Within r²SCAN+D3(BJ), monoclinic C4H10N2S4 (P2_1/c, #14) is found to have a density of 1.459 g/cm³, a mean distance to the nearest neighbour of 1.218 Å, a lattice constant a of 4.066 Å, a lattice constant b of 9.323 Å, a lattice constant c of 12.90 Å and a β of the conventional cell of 93.58 °.